| compound | system | functional | remark | result |
|---|---|---|---|---|
| F adsorbed on clean W(100), coverage 10.0 nm⁻² | removal of one surface atom as WF4(g), 0.80 nm² cell | r²SCAN+rVV10 | not checked against measurements; an upper bound; r2SCAN+rVV10's magnetism here may be an artefact | ΔE_removal at the most favorable site found, with any ligands drawn from the surface 8.06 eV |
| cubic indium sesquioxide | gallium–oxygen complex (Ga_{In}–O_{i}), in its lowest form at each charge | HSE06 | the supercell may bias an open shell's anisotropy; not checked against measurements | CTL (+2/+1) referenced to the valence band edge, cell volume changed hydrostatically by -1.5% 0.615 eV; CTL (+2/+1) referenced to the valence band edge, cell volume changed hydrostatically by +1.5% 0.782 eV; charge transition level ε(+2/+1) relative to the VBM at -2% biaxial strain in the (001) plane, most favorable defect orientation 0.744 eV; charge transition level ε(+2/+1) relative to the VBM at +2% biaxial strain in the (001) plane, most favorable defect orientation 0.873 eV; defect level E(+2/+1) − E_v in the most stable orientation, uniaxially stressed along [110] to -1% strain 0.700 eV; defect level E(+2/+1) − E_v in the most stable orientation, uniaxially stressed along [110] to +1% strain 0.706 eV |
| a-InZnO (In:Zn = 2:1) | O atom (bonded to 3 In and 1 Zn at 1.98 to 2.59 Å), defect-free, quenched sample 4 | r²SCAN with semicore states | such values missed their lab check; a learned potential made the glass | ¹⁷O quadrupolar coupling constant C_Q -2.21 MHz |
| ZB indium monophosphide | phosphorus–phosphorus complex (P_{In}–P_{In}), charge +1, spin 1/2, about C1 symmetry, nucleus: P with 3 P at 2.24 to 2.27 Å, part of the defect, 5.02 Å from the atom with the most spin | PBEsol on HSE06 geometries | this charge is never the stable one; the isotropic part lacks core polarization; in a test radical the isotropic part was over 25% off the all-electron value | isotropic ³¹P hyperfine coupling constant -1.41 MHz; b(³¹P) (A∥ = a + 2b) 2.01 MHz |